{"compound": "clean amorphous HfO2 after addition of HCl at 0.8 nm⁻²", "system": "recoil ejection of HfCl from the surface, kick along the outward normal to the group HfCl as a whole, which has 5 Hf-O bonds to the surface and whose Hf lies 2.21 Å below the highest atom, 1.19 nm² cell at 0 K", "method": "r²SCAN molecular dynamics", "remark": "not checked against measurements; may be off, as the trajectory didn't conserve energy well; a learned potential made the glass", "estimated outward kinetic energy of the ejected HfClO2 after a recoil of 25.37 eV [eV]": 0.05}